Calculated properties

r2SCAN gives CaMnZnP<sub>2</sub> [P2/m, monoclinic] a CBM effective mass of 0.64 mₑ.

r²SCAN+rVV10 gives Zn<sub>2</sub>AlPS<sub>2</sub> [Imm2, orthorhombic] a CBM effective mass of 0.39 mₑ.

r2SCAN predicts that InSb2S4Cl [C2/m] has a CBM effective mass of 0.45 mₑ.

r²SCAN+rVV10 predicts that tetragonal thallium indium diselenide [I4/mcm, tetragonal] has a CBM effective mass of 0.43 mₑ.

r2SCAN predicts that SbBO4 [I-4] has a CBM effective mass of 0.62 mₑ.

r²SCAN+rVV10 gives CuBS<sub>2</sub> [I-42d, tetragonal] a CBM effective mass of 0.45 mₑ.

r2SCAN predicts that Ba3WO6 [Fm-3m] has a CBM effective mass of 0.71 mₑ.

r2SCAN predicts that CuIn2Ge2P5 [C2] has a CBM effective mass of 0.20 mₑ.

r²SCAN+rVV10 gives PtPI [F-43m, cubic] a CBM effective mass of 0.30 mₑ.

r²SCAN+rVV10 gives α-sodium hydroxide [Cmcm, orthorhombic] a CBM effective mass of 0.51 mₑ.

r²SCAN+U predicts that lanthanum nickel manganite [P2<sub>1</sub>/c, monoclinic] has a CBM effective mass of 1.30 mₑ.

r2SCAN gives GeSiO<sub>4</sub> [I-4, tetragonal] a CBM effective mass of 0.55 mₑ.

r2SCAN gives potassium peroxide [Cmce, orthorhombic] a CBM effective mass of 1.24 mₑ.

r2SCAN gives barium yttrium tantalate [Fm-3m, cubic] a CBM effective mass of 0.66 mₑ.

r2SCAN predicts that Sr<sub>2</sub>CdZnO<sub>4</sub> [P2<sub>1</sub>/m, monoclinic] has a CBM effective mass of 0.36 mₑ.

r2SCAN predicts that Na3Ge3AsP2 [P3m1] has a CBM effective mass of 0.28 mₑ.

PBE predicts that barium zincate [P3<sub>1</sub>21, trigonal] has a CBM effective mass of 0.38 mₑ.

r2SCAN predicts that CaSnSe2 [R-3m] has a CBM effective mass of 0.27 mₑ.

r2SCAN predicts that HfPI [Pmmn, orthorhombic] has a CBM effective mass of 0.68 mₑ.

PBE predicts that HgSi<sub>2</sub>O<sub>4</sub> [Imma, orthorhombic] has a CBM effective mass of 0.72 mₑ.

r2SCAN gives Cs<sub>2</sub>PdAuCl<sub>5</sub> [P4/mmm, tetragonal] a CBM effective mass of 0.32 mₑ.

r2SCAN predicts that Cs<sub>2</sub>IrTlH<sub>6</sub> [Fm-3m, cubic] has a CBM effective mass of 0.54 mₑ.

r2SCAN gives Na<sub>3</sub>SbO<sub>3</sub> [I-43m, cubic] a CBM effective mass of 6.19 mₑ.

r2SCAN gives Ba<sub>3</sub>SeS<sub>2</sub> [P-3m1, trigonal] a CBM effective mass of 0.44 mₑ.